Simulation summary

At the LDA level, orthorhombic HfTaZr2Nb4W4 in Pmm2 shows a mean nearest-neighbour (NN) distance of tantalum for a coordination number of 16 of 3.158 angstrom.